Calculated properties

According to HSE, near-interfacial V_O defect with one F atom added, a-HfO2 on a-In3GaZn2O8 (a-In3GaZn2O8 side of interface 1, d = 1.2 Å) (remark: one site in one model; the defect moves or rebonds away from this site; a lower structure may be missing; not checked against measurements) has an Eb (positive if bound) vs. interstitial F 5.4 Å into amorphous In3GaZn2O8, EF at the valence band maximum of amorphous In3GaZn2O8 of 1.99 eV and a F binding energy relative to interstitial F 5.4 Å into a-In3GaZn2O8, positive if bound, EF at midgap of a-In3GaZn2O8 of 1.99 eV.

According to PBEsol on r2SCAN+rVV10 geometries, tetragonal PbTiO3 (001) (space group P4mm) grown on SrO-terminated SrRuO3(001) and capped by SrO-terminated SrVO3(001), in short circuit (17 cation planes thick, ending in TiO2, cubic perovskite SrRuO3 and cubic perovskite SrVO3 strained to fit the film, abrupt single-domain model, polarized away from the top interface) (remark: the same calculation in HSE06 missed its lab check; carriers spilled into the film in r2SCAN+rVV10, so barriers and fields reflect a pinned band edge, not the interface) has an electron barrier height for polarization directed away from the interface of 0.77 eV, a Φn (P pointing toward the interface) of -0.29 eV, a Φp (P pointing away from the interface) of 0.84 eV and a hole barrier height for polarization directed toward the interface of 1.90 eV.

According to rev-vdW-DF2, an ordered monolayer of the alkyne C8H6 (R-C≡CH → RCC* + ½ H2, R = phenyl) on (111) face of bare rhodium (surface density 4.6 molecules per nm², 2 in each cell) (remark: this kind of calculation missed its lab check) has a monolayer height, measured from the uncoated surface's highest atom to the molecules' highest atom with H omitted of 5.8 Å.

According to ωB97M-V//ωB97X-D3(BJ), the pre-reaction complex of the gas-phase ligand exchange InHF2 + BH3 → InH2F + BH2F (singlet state) (remark: not checked against measurements) has an enthalpy minus the summed enthalpies of the isolated reactants, all at 298 K of -82.2 kJ/mol.

At the r2SCAN ΔSCF on r2SCAN+rVV10 geometries level, a surface Zr atom (bonded to 6 O, and to O of the adsorbate; 1.4 Å below the adsorbate-free surface's top heavy atom; one of 3 alike) beside intact adsorbed W(CO)6 on bare, unpassivated (-111) surface of the monoclinic polymorph of ZrO2 (surface coverage 0.75 nm⁻²) (remark: its lab check passed, but had no case like this; less sure for a transition metal in a compound) shows an initial-state component of the Zr 3d5/2 binding energy shift with respect to the substrate line of 0.03 eV.

According to rev-vdW-DF2 with HSE06 band edges, magnesium incorporated on the germanium sublattice (Mg(Ge)) in ordered GeSe0.75S0.25 (space group P-1, no. 2) (ordered alloy, Wyckoff site 2i with 1 S and 2 Se neighbors at an average distance of 2.53 Å, chemical potentials of the pure elements) (remark: not checked against measurements) has an energy of defect formation with the Fermi level at the gap centre of -1.41 eV and an equilibrium charge state for a mid-gap Fermi level of 0.00 e.

At the r²SCAN level, B substituting for Si at the Σ9 (221)[1-10] symmetric tilt grain boundary in diamond-cubic Si (substituting for Si 2.9 Å from the boundary plane, charge 0, one solute atom per 1.33 nm²) (remark: not checked against measurements; its zero is rough, as the thin grains aren't like the bulk; a carrier is delocalized, so it depends on the cell's size) shows an energy change on moving the solute from a substitutional site in bulk Si to the segregation site of 0.04 eV.

According to harmonic transition-state theory on rev-vdW-DF2, Ir(100): cyclo[C(CH2)CCCHCH(O)]* → cyclo[C(CH)CCCHCH(O)]* + H* (remark: this method missed its lab check on barriers) has a log10 of the rate constant of the forward reaction in s⁻¹ at 200 °C of 5.1, a log10 of the rate constant of the forward reaction in s⁻¹ at 300 °C of 6.6, a log10 of the rate constant of the forward reaction in s⁻¹ at 400 °C of 7.6 and a log10 of the reverse rate coefficient in s⁻¹ per surface site at 300 °C, for unit coverages of the reacting species of 7.7.

At the LAK ΔSCF on r2SCAN geometries level, an O atom (bonded to 2 Hf at 1.90 to 1.95 Å with an angle of 140°; 2.5 Å from the defect's centre; 2.7 Å into the monoclinic HfO2(001) from the electrode's outer plane) at an O vacancy (1.9 Å into the monoclinic HfO2(001) from the electrode's outer plane) in a stack of monoclinic HfO2(001) sandwiched between TaN(001) electrodes (remark: atoms' shifts narrowly missed their lab check; one small model of the interface; the stack has a lower, rebuilt form; atoms move off their sites; the oxide's binding energies are probably too high) shows an O 1s XPS peak position in binding energy (EF = 0, calibrated to one measured peak) of 530.60 eV.

At the r2SCAN on HSE06 geometries level, aluminum incorporated on the zirconium sublattice complexed with tungsten incorporated on the hafnium sublattice (Al(Zr)–W(Hf)) in ordered Hf0.5Zr0.5O2 (space group Pc, no. 7) (polar orthorhombic phase, Hf and Zr in alternate (001) planes, charge -3, spin 1, about C1 symmetry, nucleus: W with 6 O at 2.09 to 2.26 Å and 1 Zr at 2.77 Å, part of the defect and with the most spin) (remark: transition-metal guests' couplings missed their lab check; the orbital term is left out, and may be large; the isotropic part lacks core polarization; in a test radical the isotropic part was over 25% off the all-electron value) shows an axial hyperfine parameter b for ¹⁸³W (with A∥ = a + 2b) of 5.58 MHz.

According to r2SCAN+rVV10//rev-vdW-DF2, HCOOH* → COOH* + H* on Ru(0001) at a MeCp precoverage of 1.9 nm⁻² (in-plane cell area 1.59 nm²) (remark: the same calculation in rev-vdW-DF2 missed its lab check on clean surfaces' barriers; the clean surface's cell may differ in width) has a TS energy shift, covered minus clean surface, gas-referenced of 0.04 eV.

At the G0W0@ωB97X-D3(BJ)//ωB97X-D3(BJ) level, gaseous SeHF (name: fluorohydridoselenium) shows a binding energy of occupied level 1, counted from the highest, with levels of like energy grouped of 9.9 eV, a binding energy of occupied level 2, counted from the highest, with levels of like energy grouped of 13.3 eV, a binding energy of occupied level 3, counted from the highest, with levels of like energy grouped of 15.7 eV, a binding energy of occupied level 4, counted from the highest, with levels of like energy grouped of 15.8 eV and a binding energy of occupied level 5, counted from the highest, with levels of like energy grouped of 16.7 eV.

At the HSE level, tin incorporated on the indium sublattice complexed with tungsten incorporated on the indium sublattice (Sn(In)–W(In)) in InGaZnO4 (space group P2/m, no. 10) (ordered cations, on the In site with 6 O neighbours (mean 2.19 Å) and the In site with 6 O neighbours (mean 2.19 Å), spin 1 μB at q = +3 and 2 μB at q = +2, metastable configuration at q = +3) (remark: the pair isn't bound at some charges; such values missed their lab check) shows a luminescence band width at 0 K for capture of a hole by the defect with charge +2 of 0.47 eV.

According to HSE06 on r2SCAN geometries, an In atom (with a share of the trapped electrons; neighbours O at 2.12, 2.28, 2.34, 2.38 and 2.43 Å; nearest metal Zn at 2.77 Å; 2.74 Å from the defect) at interstitial H (charge -1; as a hydroxyl; nearest metals Zn at 2.5 Å, In at 2.5 Å, Zn at 2.5 Å, Zn at 2.6 Å and In at 2.7 Å) in amorphous In-Ga-Zn oxide (In:Ga:Zn = 2:1:3) (remark: such values missed their lab check, which had only other elements; a learned potential made the glass; it may ionize in a larger cell; metals trap two of the electrons, and in HSE06 such forms are almost never as stable as charge +1) has a ¹¹⁵In nuclear quadrupole coupling constant (C_Q) of -358 MHz and an electric field gradient asymmetry parameter of 0.42.

According to r2SCAN with semicore states, an In atom (bonded to 6 O at 2.11 to 2.38 Å) (the higher in coupling of 2 such) in amorphous indium gallium zinc oxide with an atomic ratio of In:Ga:Zn = 1:2:1 (defect-free, melt-quenched sample 7) (remark: such values missed their lab check, which had only other elements; a learned potential made the glass; the sign means little, as η is near 1) has a ¹¹⁵In nuclear quadrupole coupling constant (C_Q) of 181 MHz.

According to r²SCAN, NbAl3 (space group I4/mmm, no. 139) (D0₂₂ structure, uniaxial strain normal to (100), lateral dimensions fixed) has a minimum phonon frequency over q-points commensurate with a small supercell at a tensile strain of 12% (excluding acoustic modes at Γ, imaginary given as negative) of 2.72 THz.